| Crystal | Symmetry | System | Theory | Remark | CQ(⁹⁹Tc) [MHz] |
|---|---|---|---|---|---|
| tetragonal SrTiO3 | I4/mcm | technetium dopant on a titanium site (TcTi), charge 0, spin 3/2, about C1 symmetry, nucleus: Tc with 6 O at 1.97 to 2.00 Å, part of the defect and with the most spin | r2SCAN on HSE06 geometries | not checked against measurements; some of the distortion may be the host's own; the sign means little, as η is near 1 | 0.75 |
| β-Si3N4 | P63/m | technetium dopant on a silicon site (TcSi), charge 0, spin 1/2, about Cs symmetry, nucleus: Tc with 4 N at 1.87 to 2.02 Å, part of the defect and with the most spin | PBEsol on HSE06 geometries | not checked against measurements | 33.3 |